Simulation summary

Hf$_{0.75}$Zr$_{0.25}$O$_{2}$ (polar orthorhombic Pca2₁) doped with Ca on 6.25% of the cation sublattice and charge-balanced by vacancies on 3.12% of O sites, fully relaxed, one Hf$_{23}$Zr$_{7}$Ca$_{2}$O$_{62}$ SQS, uniform switching through the tetragonal P4_2/nmc structure | PBEsol (remark: not checked against measurements; the tetragonal structure is distorted) | energy barrier to polarisation reversal, ΔE$_{b}$ 48.7 meV per formula unit | energy difference between the reversed and initial states at fixed dopant positions 36.1 meV per formula unit | P$_{s}$ along c (ΔP/2) 45.2 μC cm⁻²